Relaxed structures from a DFT study of RuCp2 adsorbed on Si(110), with one H on each top Si atom

They can include metastable forms and reference structures, such as a clean host or a free molecule. Learned potentials proposed many of the starting structures, and made any amorphous part.

A slab (C10H34RuSi60), relaxed in r2SCAN+rVV10 with the first 24 atoms held:
105
Lattice="11.531 0 0 0 10.8715 0 0 0 31" pbc="T T F"
H 0 0.874 5
H 3.844 0.874 5
H 7.687 0.874 5
H 1.922 3.203 5
H 5.766 3.203 5
H 9.609 3.203 5
H 0 6.309 5
H 3.844 6.309 5
H 7.687 6.309 5
H 1.922 8.639 5
H 5.766 8.639 5
H 9.609 8.639 5
Si 0 0 6.214
Si 3.844 0 6.214
Si 7.687 0 6.214
Si 1.922 4.077 6.214
Si 5.766 4.077 6.214
Si 9.609 4.077 6.214
Si 0 5.436 6.214
Si 3.844 5.436 6.214
Si 7.687 5.436 6.214
Si 1.922 9.513 6.214
Si 5.766 9.513 6.214
Si 9.609 9.513 6.214
Si 0 1.359 8.129
Si 3.845 1.359 8.129
Si 7.687 1.359 8.129
Si 1.923 2.717 8.128
Si 5.766 2.718 8.13
Si 9.608 2.716 8.127
Si 0 6.797 8.123
Si 3.844 6.795 8.13
Si 7.687 6.795 8.13
Si 1.923 8.155 8.129
Si 5.766 8.155 8.13
Si 9.609 8.155 8.129
Si 7.688 0.001 10.05
Si 1.922 4.076 10.046
Si 9.609 4.076 10.044
Si 0 5.434 10.034
Si 3.844 5.435 10.049
Si 7.688 5.435 10.049
Si 1.922 9.514 10.049
Si 9.609 9.514 10.049
Si 0 0.002 10.05
Si 3.844 0.002 10.05
Si 5.766 4.076 10.05
Si 5.766 9.514 10.05
Si 0 1.363 11.97
Si 3.841 1.362 11.971
Si 7.69 1.362 11.97
Si 1.921 2.725 11.973
Si 5.766 2.718 11.972
Si 9.61 2.725 11.968
Si 0 6.784 11.951
Si 3.843 6.794 11.97
Si 7.689 6.794 11.97
Si 1.918 8.149 11.966
Si 9.613 8.149 11.965
Si 5.766 8.152 11.969
Si 1.916 4.094 13.885
Si 5.766 4.088 13.882
Si 9.615 4.091 13.881
Si -0.001 5.443 13.875
Si 3.842 5.43 13.884
Si 7.69 5.428 13.884
Si 1.919 9.515 13.878
Si 5.766 9.521 13.878
Si 9.612 9.515 13.878
Si 0 10.862 13.879
Si 3.841 10.86 13.878
Si 7.691 10.86 13.877
H 0 6.381 15.031
H 0 0.861 15.096
H 3.839 0.859 15.094
H 7.693 0.859 15.094
H 1.922 3.208 15.09
H 5.766 3.214 15.096
H 9.609 3.193 15.076
H 3.846 6.306 15.096
H 7.688 6.305 15.096
H 1.917 8.642 15.094
H 5.767 8.649 15.093
H 9.614 8.641 15.093
H 11.518 3.421 17.173
C 11.453 4.485 17.345
H 9.245 4.87 17.309
C 10.248 5.253 17.416
H 2.069 5.102 17.524
C 1.024 5.375 17.532
C 10.607 6.617 17.645
C 0.502 6.693 17.716
H 9.922 7.446 17.736
H 1.083 7.589 17.87
Ru 11.303 5.404 19.315
H 11.47 2.867 20.754
C 11.354 3.928 20.914
H 9.133 4.208 20.862
C 10.116 4.638 20.971
H 1.936 4.641 21.126
C 0.881 4.867 21.11
C 10.409 6.017 21.202
C 0.297 6.159 21.288
H 9.685 6.811 21.299
H 0.833 7.079 21.463
